Simulation summary

Q: What does PW91 give for In₂Au [R3m, no. 160]?
A: The near-Fermi-level density of states (DOS, window half-width ≈ 0.2 eV) is 0.441 states/eV per atom and the average Fermi velocity is 10.57 10⁵ m/s.

Q: What does PET-MAD-S 1.6 (machine-learned potential) give for Al₂In₃NSb₄ [R3m, no. 160]?
A: The ΔE_f is 0.06 eV/atom.

Q: What does PBEsol give for ordered Cd₀.₅Zn₀.₅S₀.₇₅Se₀.₂₅ [P3m1, no. 156] (biaxially strained by -3% in the (0001) plane)?
A: The out-of-plane strain normal to (0001) is 2.183 %.

Task: estimate the PBE result for Ta₂AlLaO₈ [C2, no. 5] (biaxially strained by +1% in the (100) plane).
Answer: largest Ta–ligand distance in the first coordination shell 2.072 Å and out-of-plane strain normal to (100) -0.421 %

Q: What does PBEsol give for HfTaCN [P3m1, no. 156]?
A: The min. optical phonon freq. at Γ (imag. as negative) is 90.23 cm⁻¹.

Task: estimate the LDA result for ordered AlAs₀.₅Sb₀.₅ [P4̄m2, no. 115] (ε = -3% along [100], all other strain components zero).
Answer: direction-averaged hole mass m_h (harmonic mean) 0.207 m_e, strain energy per atom 9.055 meV per atom and σ (uniaxial, tension positive) -3.897 GPa

Q: What does PBE give for Ti₃VSi₂Ge₂ [Pm, no. 6] (biaxially strained by +2.4% in the (010) plane)?
A: The near-Fermi-level density of states (DOS, window half-width ≈ 0.2 eV) is 0.555 states/eV per atom.

Q: What does LDA give for ordered ZnSn₀.₅Ge₀.₅N₂ [Pc, no. 7] (-0.75% [001] uniaxial strain) (remark: doubtful: the differences between the cells may be largely numerical noise or rounding)?
A: The electron band mass is 0.10 m_e.

Q: What does PBEsol+U give for Zn₃LuPAs₂ [P6̄m2, no. 187] (+1% [0001] uniaxial strain) (remark: doubtful)?
A: The direction-averaged hole mass m_h (harmonic mean) is 0.190 m_e.

Q: What does PBE give for Al₄VHgSe₈ [F4̄3m, no. 216]?
A: The net magnetic moment μ is 0.21 μ_B/atom.

Q: What does PBE give for Fe₄HgCaO₈ [R3m, no. 160]?
A: The net magnetic moment μ is 0.57 μ_B/atom.

Task: estimate the PBE result for ordered Zn₀.₈Cd₀.₂Se₀.₂Te₀.₈ [P4mm, no. 99].
Answer: near-Fermi-level density of states (DOS, window half-width ≈ 0.2 eV) 0.351 states/eV per atom

Task: estimate the PBE+D3(BJ) result for AuScCl4 [C2/m] (remark: doubtful).
Answer: direction-averaged hole mass m_h (harmonic mean) 1.752 m_e

Q: What does PET-OMat-S+D3(BJ) (machine-learned potential) give for ordered HgTe₀.₇₅Se₀.₂₅ [P4̄3m, no. 215]?
A: The ΔE_f is -0.10 eV/atom.

Q: What does LDA give for Cr₂PI [Pmn2₁, no. 31] (remark: doubtful: it includes the strain energy of another functional's geometry)?
A: The ΔE_f is 0.00 eV/atom.

Task: estimate the PET-OMat-S (machine-learned potential) result for Pb₂Ga₂ZrSr [Amm2, no. 38].
Answer: B_0 40 GPa